{"formula": "tetragonal H5K2Ti", "sg": "P4/mmm", "case": "on the lattice of K2CrH5", "xc": "HSE06 hybrid DFT", "calculated band gap Eg [eV]": 0.00}
{"formula": "orthorhombic CaGePtSi2", "sg": "Fmm2", "xc": "HSE06 hybrid DFT", "cell volume per atom [Å3/atom]": 18.3}
{"formula": "monoclinic ILaN2Sn", "sg": "P21/m", "case": "at 2 GPa", "xc": "r2SCAN meta-GGA", "min. optical phonon freq. at Γ (imag. as negative) [cm^-1]": 55.77}
{"formula": "trigonal Ag2Bi2LaSr", "sg": "P-3m1", "xc": "HSE06 hybrid DFT", "C33 [GPa]": 47.25, "C44 [GPa]": 25.04, "Poisson's ratio νH in the Hill approximation": 0.276, "isotropic aggregate VP [km s⁻¹]": 3.076, "transverse sound velocity vt of the polycrystalline aggregate [km s⁻¹]": 1.712, "Debye temperature ΘD from the average sound velocity [K]": 183.8}
{"formula": "monoclinic InLiMg2Se4", "sg": "Cm", "xc": "DFT (PBEsol)", "electron effective mass m* [m_e]": 0.18}
{"formula": "tetragonal Ag2KSbSe4", "sg": "I-42m", "xc": "r2SCAN meta-GGA", "a [Å]": 7.162, "lattice parameter c [Å]": 9.015, "density [g/cc]": 4.974, "mean NN distance [Å]": 2.657, "smallest first-neighbour distance of potassium [Å]": 3.336, "longest K–X distance (X = first-shell neighbor) [Å]": 3.336}
{"formula": "rhombohedral BaI6Rb2Sn", "sg": "R3", "xc": "SG4", "average electronic part of the relative permittivity": 3.825, "static refractive index n(0) averaged over directions": 1.956, "refractive index difference ne − no": -0.003}
{"formula": "tetragonal BaFLaS2", "sg": "P4/nmm", "case": "+1% biaxial strain in the (100) plane, other dimensions held", "xc": "r2SCAN+D4", "calculated smallest valence-to-conduction band gap at the same k-point [eV]": 0.866}